We ran DFT-PBEsol on WRuIrCo (Pmmm, orthorhombic) and found that its ν_VRH is 0.251, its longitudinal sound velocity v_l (polycrystalline) is 6.050 km/s, its v_t (polycrystal) is 3.490 km/s and its Debye temperature (elastic) is 488.1 K.

We ran DFT-PBEsol on BiTaO4 (P2/c) and found that its highest Γ-point phonon frequency of the simulation cell is 749.2 cm⁻¹.

When AgIn2AsS2 (I-4m2) is calculated with MACE-MPA-0 (machine-learned potential), the B_0 is 51 GPa.

When ordered Ge0.75Si0.25O2 (Cmmm, orthorhombic) is calculated with LAK, the volume per atom is 9 Å^3/atom.

When Pd3GeSi2 (P4/mmm, tetragonal) is calculated with DFT-HSE06 (remark: doubtful: it includes the strain energy of another functional's geometry), the ΔH_f is -0.4 eV/atom.

We ran DFT-HSE06 on Ga3P2As (I-4m2, tetragonal) ((001) in-plane biaxial strain of -3%) and found that its calculated min. direct gap is 2.373 eV, its ΔE vs. the undeformed cell is 18.50 meV atom⁻¹ and its average in-plane stress (tensile positive) is -4.501 GPa.

When Au2AgCd (P4/mmm, tetragonal) is calculated with WC, the electronic density of states near the Fermi level (within about 0.4 eV) is 0.291 states/eV per atom.

When SrGa4S7 (C2/c, monoclinic) is calculated with DFT-r2SCAN, the volume per atom is 25 Å^3/atom.

We ran mTASK on YAuS2 (R-3m, rhombohedral) and found that its calculated min. direct gap is 3.836 eV.

When ordered In0.6Al0.4P0.4Sb0.6 (R3m, rhombohedral) is calculated with GAM, the ΔH_f is 0.2 eV/atom.

We ran GFN1-xTB (tight binding) on zinc blende Si0.5Ge0.5 and found that its volume per atom is 23 Å^3/atom.

We ran DFT-PBEsol on ordered Mg0.8Zn0.2S0.8Te0.2 (Imm2, orthorhombic) (remark: without LO-TO splitting) and found that its maximum zone-center phonon frequency (no LO-TO splitting) is 378 cm⁻¹.

When K4H2ClBr (P2/m, monoclinic) (at 8 gigapascals) is calculated with DFT-PBEsol, the volume per atom is 21 Å^3/atom.

We ran DFT-PBEsol on Rb2BaCd2O4 (C2/m, monoclinic) and found that its volume per atom is 21 Å^3/atom.

We ran DFT-HSE06 on CaB2C2 (Pnnm) and found that its calculated E_gap is 0.8 eV.

When Y3AuAl3Si2 (P-62m) is calculated with HSEsol, the electronic density of states near the Fermi level (within about 0.2 eV) is 0.412 states/eV per atom.